Computed values

monoclinic Mg₂MnSe₃ [Cm, #8], neutral Se monovacancy (next to 2 Mg and 2 Mn), 30-atom cell, μi = μi(pure element) / rMS-RPBEl (remark: not the ground state; doubtful: it includes the strain energy of another functional's geometry) / E_f 3.7 eV
cubic CaYIr₄ [F4̄3m, #216], neutral B interstitial, calculated in a cell of 24 atoms / DFT-PBEsol / density of states N(E) averaged over approximately EF ± 0.4 eV 0.708 states/eV per atom
hexagonal Mo₄GaGeC₂ [P6̄m2, #187], (112̄0)-oriented surface, film 6.2 angstroms in thickness / r2SCAN+SOC / vacuum work function 4.1 eV
monoclinic Pd₄Cu₃In₂ [C2/m, #12] / DFT-r2SCAN / volume 15 Å^3/atom
hexagonal VMoN₂ [P6̄m2, #187] / DFT-HSE06 / density of states N(E) averaged over approximately EF ± 0.2 eV 0.398 states/eV per atom / avg. Fermi velocity vF 5.122 10⁵ m/s
orthorhombic Ba₂Mn₂CoNiP₄ [C222, #21] / DFT-r2SCAN / average bond length from Ni to its 4 closest atoms 2.239 Å
monoclinic Ta₉Nb₂ [C2/m, #12], (001)-oriented surface, film 10.9 angstroms in thickness / DFT-HSE06 (remark: doubtful: it includes the strain energy of another functional's geometry) / surface energy 3.0 J/m^2
tetragonal BaRhAl₆ [P4/mmm, #123], Tl replacing Al (next to 5 Al), site fraction 1/24 / DFT-HSE06 / substitutional energy 0.2 eV
monoclinic Hf₂RuSi₂ [C2/m, #12] / DFT-r2SCAN / minimum atomic pair distance r_min 2.324 Å
Mn3ReO6 [P21/c], (010) surface, 7.8 Å film / DFT-r2SCAN (remark: not the ground state; doubtful: the result may have an error that comes from the set-up or the analysis) / maximum spin magnetic moment on a single atom 4.223 μB
orthorhombic PdIn₂ [Fddd, #70], (010)-oriented surface, film 12.3 angstroms in thickness / vdW-DF3-opt2 (remark: doubtful: it includes the strain energy of another functional's geometry) / surface energy 0.9 J/m^2
orthorhombic Ni₆SnGeSe₈ [Imm2, #44] / DFT-r2SCAN / E_f -0.2 eV per atom
MnFe4B2P [Fmmm], Te substituting for P, 1 in 4 / DFT-r2SCAN / density of states N(E) averaged over approximately EF ± 0.4 eV 0.530 states/eV per atom / spin polarisation near the Fermi level -21.99 % / cell spin magnetic moment 44.42 μB / maximum spin magnetic moment on a single atom 2.865 μB
triclinic K₃BiO₄ [P1̄, #2], (100)-oriented surface, film 12.1 angstroms in thickness / HISS+SOC / calculated smallest direct gap 3.574 eV
IrSn2 [Fm-3m], (311) surface, 5.7 Å film / r2SCAN+SOC / vacuum work function 4.6 eV
Sc3As2S, (10-10) film, about 10 Å thick ({211} on the underlying cubic axes) / DFT-HSE06 / vacuum work function 3.9 eV